DFT results

With r2SCAN meta-GGA, we obtain for WCr3 (Cmcm) a computed band gap of 0.00 eV. With r2SCAN meta-GGA, we obtain for Cu15Ga (P4/mmm) a states at the Fermi level per eV per atom of its element (Cu 3d) of 0.11, a states at the Fermi level per eV per atom of its element (Ga 4s) of 0.11 and a states at the Fermi level per eV per atom of its element (Ga 4p) of 0.50. Calculations on tetragonal Sr2Zn7Ga intermetallic (P-4m2) with r2SCAN meta-GGA yield a plasma frequency of 5.59 eV, a rms Fermi velocity of 7.30 ×10⁵ m/s, a resistivity times mean free path of 12.0 ×10⁻¹⁶ Ω m², a lowest plasma frequency of 4.42 eV, a highest plasma frequency of 6.09 eV and a resistivity times mean free path along best axis of 9.90 ×10⁻¹⁶ Ω m². With r2SCAN meta-GGA, we obtain for tetragonal SrCuSn6 intermetallic (P4/mmm) an absorption of a small sphere in water (400 to 700 nm) of 12 μm²/μm³ and an absorption of a small sphere in water (700 to 1350 nm) of 3.1 μm²/μm³. Calculations on rhombohedral Zr2Zn16Al intermetallic (R3m) with r2SCAN meta-GGA yield a states at the Fermi level of 0.22 per eV per atom. Calculations on orthorhombic TaVW intermetallic (Imma) with r2SCAN meta-GGA yield a states at the Fermi level per eV per atom of its element (Ta 5d) of 0.28, a states at the Fermi level per eV per atom of its element (V 3d) of 0.62 and a states at the Fermi level per eV per atom of its element (W 5d) of 0.29. With r2SCAN meta-GGA, we obtain for orthorhombic Ta4VB6 (tantalum vanadium boride) (Cmmm) an elastic constant (C44) of 237 GPa, an elastic constant (C55) of 257 GPa and an elastic constant (C66) of 219 GPa. With r2SCAN meta-GGA, we obtain for hexagonal ScCoSb (scandium cobalt antimonide) (P63mc) a states at Fermi level with spin-orbit coupling of 0.40 per eV per atom. Calculations on Nb15Ru (Pm-3m) with r2SCAN meta-GGA yield a colour CIELAB (L*) of 82, a colour CIELAB (a*) of 0.00, a colour CIELAB (b*) of 2 and a colour CIELAB (C*) of 2. Calculations on orthorhombic BCs3F6 (Cmc21) with r2SCAN meta-GGA yield an electrons per atom (filled shells, Cs 5p) of 5.9, a band centre from the valence band top (filled shells, Cs 5p) of -5.51 eV, an electrons per atom (filled shells, B 2p) of 0.8, a band centre from the valence band top (filled shells, B 2p) of -6.33 eV, an electrons per atom (filled shells, F 2p) of 5.7 and a band centre from the valence band top (filled shells, F 2p) of -2.80 eV. With r2SCAN meta-GGA, we obtain for orthorhombic KCdRhF6 (potassium cadmium rhodium fluoride) (Imma) a computed least direct gap of 1.61 eV. Calculations on monoclinic NaNbF5 (sodium niobium fluoride) (C2/c) with r2SCAN meta-GGA yield an electrons per atom (filled shells, Nb 4d) of 2.5, a band centre from the valence band top (filled shells, Nb 4d) of -5.43 eV, an electrons per atom (filled shells, F 2p) of 5.6 and a band centre from the valence band top (filled shells, F 2p) of -6.36 eV. Calculations on tetragonal Sc2NiPd intermetallic (P4/mmm) with r2SCAN meta-GGA yield a states at the Fermi level of 0.63 per eV per atom. With r2SCAN meta-GGA, we obtain for ScPtIn (Pnma) a resistivity times mean free path along worst axis of 26.7 ×10⁻¹⁶ Ω m². Calculations on tetragonal Sc3Cu2Au intermetallic (P4/mmm) with r2SCAN meta-GGA yield a colour CIELAB (L*) of 67, a colour CIELAB (a*) of 11, a colour CIELAB (b*) of 12 and a colour CIELAB (C*) of 16. With r2SCAN meta-GGA, we obtain for tetragonal SrAu4ZnIn intermetallic (I-4m2) a mean Bader basin volume (Sr) of 17.2 Å³, a mean Bader basin volume (Au) of 23.3 Å³, a mean Bader basin volume (Zn) of 14.1 Å³ and a mean Bader basin volume (In) of 17.3 Å³. Calculations on ReBr3 (R-3m) with HSE06 hybrid DFT yield a computed band gap of 1.46 eV. With r2SCAN meta-GGA, we obtain for tetragonal Zr3Sn2 intermetallic (P4/mbm) a permittivity at 633 nm (ε1) of 3.3 and a permittivity at 633 nm (ε2) of 19. With r2SCAN meta-GGA, we obtain for tetragonal Ba3Ta2O7 (barium tantalum oxide) (I4/mmm) (remark: metallic, and in good metals electrons carry most of the heat) a bulk over shear modulus of 2.08, a longitudinal sound speed of 5.45 km/s, a transverse sound speed of 2.95 km/s, a mean sound speed of 3.29 km/s, a Debye temperature of 397 K and a minimum lattice thermal conductivity of 1.0 W/(m K). With r2SCAN meta-GGA, we obtain for tetragonal TiMnGa2 intermetallic (P4/mmm) a reflectance (450 nm) of 46 %, a reflectance (550 nm) of 48 %, a reflectance (633 nm) of 50 % and a reflectance (650 nm) of 50 %. With r2SCAN meta-GGA, we obtain for trigonal CCr3GaN (P-3m1) a largest spin moment within a sphere of 2.32 μB. With r2SCAN meta-GGA, we obtain for orthorhombic EuSi (europium silicide) (Cmcm) a shear modulus of 37.7 GPa, a Young's modulus of 91.8 GPa, a Poisson ratio of 0.22, a density of 5.99 g/cm³, a hydrostatic bulk modulus of 54.1 GPa and a universal anisotropy index of 0.49. Experiment gives EuSi (Cmcm) a density of 5.693 g/cm³ (X-ray). Calculations on tetragonal Ba3P2 (barium phosphide) (I-42d) with r²SCAN+rVV10 yield an electron density of states mass of 0.73 m_e, an effective density of conduction states at 300 K of 1.6e+19 per cm³, a distance to the next conduction band of 0.32 eV, a hole mass of 1.0 m_e, a hole density of states mass of 1.4 m_e and an effective density of valence states at 300 K of 4.2e+19 per cm³. Calculations on tetragonal Mn8N (manganese nitride) (I4/mmm) with r2SCAN meta-GGA yield a magnetisation of 0.024 T and a spin polarisation at Fermi level of -6 %.